Simulation summary

Ac1 Ag1 O1 Se1 (space group P4/nmm), +1% equibiaxial strain in (110) by MACE-MPA-0+D3(BJ) (machine-learned potential) → mean in-plane stress, positive in tension 1.411 GPa
Ag1 Ga1 P2 S2 Se4 (space group C2) by r²SCAN+D3(BJ) → mean electron effective mass 0.26 electron masses
Cs1 Fr1 I6 K1 La1 (space group F-43m) by r2SCAN meta-GGA (remark: doubtful) → hole mass (harmonic mean over directions) 1.416 m_e
SrGeTeO6 (space group P312) by r2SCAN meta-GGA → static dielectric constant 9.0
P1 Pt3 Sr1 (space group P4mm) by HSE06 hybrid DFT (remark: without LO-TO splitting) → highest zone-center phonon frequency 408 cm⁻¹
Sb2 Sn2 Te5 (space group Cm) by r2SCAN meta-GGA (remark: without LO-TO splitting) → highest zone-center phonon frequency 134 cm⁻¹
Pd1 Si2 Zr2 (space group C2/m) by HSE12 → density of states within about 0.4 eV of the Fermi level 0.408 states/eV per atom
Sc2AuIn (space group P4/mmm), at 1 GPa by BLYP → density of states within about 0.2 eV of the Fermi level 0.838 states/eV per atom